Computed values

[hybrid DFT (HSE06)] 4H-SiC, Cl_C–Oᵢ complex, lowest formation energy configuration for each q (remark: not checked against measurements): charge-state transition level (+/0) referenced to the VBM = 2.62 eV, pressure derivative of the (+1/0) level position above the valence-band maximum = 3 meV/GPa, d[EC − ε(+1/0)]/dP = -1 meV/GPa
[r2SCAN with HSE06 band edges] orthorhombic Ta₃N₅, point defect Coᵢ (remark: a lower state may be missing; less sure for a partly filled d or f shell): charge-state transition level (2+/+) referenced to the VBM = 1.09 eV, charge-state transition level (2+/+) under the CBM = 1.18 eV, charge-state transition level (+/0) referenced to the VBM = 2.16 eV, charge-state transition level (+/0) under the CBM = 0.11 eV
[HISS] β-Si3N4 [P63/m], Os on Si's site, net spin 2 μB at charge -4 and 1 μB at charge -5, in a metastable form at charge -5 (remark: one charge is never the lowest (negative U); the spin is unsure; an unsure charge correction; this method missed its lab check): charge-state transition level (4−/5−) referenced to the VBM = 5.90 eV, charge-state transition level (4−/5−) under the CBM = 0.73 eV
[r2SCAN+rVV10 with HSE06 band edges] tungstenite (WS₂) [P6₃/mmc], point defect Ga_W (remark: a lower state may be missing; this method missed its lab check): charge-state transition level (0/−) referenced to the VBM = 0.51 eV, charge-state transition level (0/−) under the CBM = 1.07 eV, charge-state transition level (−/2−) referenced to the VBM = 0.97 eV, charge-state transition level (−/2−) under the CBM = 0.61 eV
[DD-r2SCAN] InGaZnO₄ [P2/m], Sn_In–V_In complex, cations ordered, energetically most favourable configuration at each charge (remark: not checked against measurements): charge-state transition level (−/2−) referenced to the VBM = 1.91 eV, pressure derivative of the (-1/-2) level position above the valence-band maximum = -6 meV/GPa, d[EC − ε(-1/-2)]/dP = 29 meV/GPa
[r2SCAN with HSE06 band edges] cubic Y₂O₃, point defect Znᵢ (remark: a lower state may be missing; a charge may not be stable; the host's gap may be too narrow): charge-state transition level (0/−) referenced to the VBM = 4.92 eV, charge-state transition level (0/−) under the CBM = 0.73 eV
[G0W0@r2SCAN + r2SCAN relaxation energies] HfZrO₄ [P1̄], point defect Bi_Hf, alloy with an ordered atomic arrangement (remark: spin-orbit coupling matters here, and is left out; the host's gap may be too narrow; not converged with the cell's size; not checked against measurements): charge-state transition level (+/−) referenced to the VBM = 1.91 eV
[r2SCAN+rVV10] substrate-free 1L 2H-MoSe₂ with one K adatom (remark: depends on the cell's size; a carrier spreads over the cell; such values missed their lab check): charge-state transition level (+/0) referenced to the VBM = 1.23 eV, charge-state transition level (+/0) under the CBM = 0.34 eV, vacuum-aligned ε(+1/0) = -4.35 eV
[hybrid DFT (HSE06)] ferroelectric orthorhombic HfO₂, point defect N_O, Wyckoff 4a site, coordinated by 3 Hf and 1 O, mean neighbour distance 2.21 Å (remark: the host's gap may be too narrow; not checked against measurements): charge-state transition level (4+/3+) referenced to the VBM = 0.84 eV, charge-state transition level (4+/3+) under the CBM = 5.23 eV, charge-state transition level (0/−) referenced to the VBM = 2.33 eV, charge-state transition level (0/−) under the CBM = 3.74 eV
[G0W0@r2SCAN + r2SCAN relaxation energies] tetragonal perovskite BaTiO₃, point defect Sb_Ba (remark: the perfect host is probably unstable at 0 K; the host's gap is unsure; not converged with the cell's size; not checked against measurements): charge-state transition level (3+/+) referenced to the VBM = 0.38 eV
[DD-r2SCAN] ZnO, F_O–V_Zn complex, lowest formation energy configuration for each q (remark: not checked against measurements): charge-state transition level (+/0) referenced to the VBM = 0.86 eV, pressure derivative of the (+1/0) level position above the valence-band maximum = -22 meV/GPa, d[EC − ε(+1/0)]/dP = 37 meV/GPa
[DD-RSH-CAM] wurtzite CdSe [P63mc], interstitial Si (remark: a lower state may be missing; spin-orbit coupling matters here, and is left out; this method missed its lab check): charge-state transition level (2+/0) referenced to the VBM = 1.86 eV, charge-state transition level (2+/0) under the CBM = 0.24 eV
[r2SCAN with HSE06 band edges] HfSiO4 [I41/amd], As on Si's site (remark: the host's gap may be too narrow; this method missed its lab check): charge-state transition level (+/−) referenced to the VBM = 4.31 eV, charge-state transition level (+/−) under the CBM = 2.93 eV
[r2SCAN with HSE06 band edges] ZrO2 [P42/nmc], S on O's site (remark: the host's gap may be too narrow): charge-state transition level (2+/0) referenced to the VBM = 2.55 eV, charge-state transition level (2+/0) under the CBM = 3.16 eV
[hybrid DFT (HSE06)] Si, point defect Caᵢ, lowest formation energy configuration for each q (remark: the spin is unsure): charge-state transition level (+/0) referenced to the VBM = 1.13 eV, pressure derivative of the (+1/0) level position above the valence-band maximum = -18 meV/GPa, d[EC − ε(+1/0)]/dP = 0 meV/GPa
[hybrid DFT (HSE06)] hexagonal La₂O₃, N_O–V_O complex, lowest formation energy configuration for each q (remark: its two charges lie on unlike sites or axes; not checked against measurements): charge-state transition level (+/0) referenced to the VBM = 3.85 eV, pressure derivative of the (+1/0) level position above the valence-band maximum = 16 meV/GPa, d[EC − ε(+1/0)]/dP = -11 meV/GPa